Computed values

When CdMg2S3SeZn [No. 6] is calculated with HSE06, the E_mix (ref. Mg2CdZnSe4 and Mg2CdZnS4, both Amm2) is 7.203 meV atom⁻¹.